Within r²SCAN, the (10-1) facet of BaCrSeO6 in C2, No. 5 (O-terminated, with BaCrSeO3 beneath) is found to have an occupied surface-state energy relative to the VBM of 0.53 eV and a direction-averaged surface stress (tensile positive) of 0.4 N/m.
A complex of silicon replacing hafnium and yttrium replacing hafnium (Si_Hf–Y_Hf) in HfO2 in Pca21, No. 29 was studied in HSE, where its (0/-) level relative to the valence band maximum equals 1.04 eV, its (0/-) level's depth below the conduction band minimum equals 5.04 eV, its (-/3-) level relative to the valence band maximum equals 5.23 eV and its (-/3-) level's depth below the conduction band minimum equals 0.86 eV.
Within r²SCAN, a chemically disordered alloy of Ge0.722Si2.278N4 in P63/m, No. 176 is found to have an enthalpy of formation of -1.01 eV atom⁻¹.
Within HSE, the (110) surface of Cu2MgSnTe4 in I-4 (ending in Te over CuSn, from the bulk band edges) is found to have a conduction band minimum below the vacuum level of 4.49 eV.
Interstitial germanium (Ge_i) in kyanite-type Al2GeO5 was studied in r²SCAN with HSE06 band edges (remark: further charges may be stable), where its photoluminescence linewidth at 300 K for recombination of a valence-band hole with the defect in charge state +2 equals 0.81 eV.
Within r²SCAN, the (31-1) surface of BaAl4O7 in C2/c (ending in O (out of AlO) over half a plane of O, Al (out of AlO) and O) is found to have a calculated surface bandgap Eg of 3.73 eV.
The (001) facet of Na2ZrGe2O7 in P-1, No. 2 (NaO-terminated, with GeO2 beneath, from the bulk band edges) was studied in r²SCAN, where its conduction band minimum below the vacuum level equals 2.56 eV.
A dilute As impurity in WRu3 in P-6m2, No. 187 was studied in r²SCAN (remark: it replaces W), where its solution energy at the solubility limit equals 0.66 eV and its volume change equals -1.3 Å³ per solute atom.